Calculated properties

Compound; Space group; System; Theory; Calculated band gap [eV]; experimental value
AlB2N3; P3m1, No. 156; (11-20) biaxial strain, ε = +1%; r2SCAN meta-GGA; 3.6; -
ordered Cs0.5Rb0.5LiTe; P4mm, No. 99; at the lattice parameters of CsRbLi2Se2; PBE0; 3.6; -
KHS; I4mm, No. 107; -; HSE06 hybrid DFT; 4.0; -
MgZnO2; P-3m1; -0.5% uniaxial strain along [0001]; DD-r2SCANH; 4.9; Mg0.5Zn0.5O (alloy): band gap 4.5 eV (film)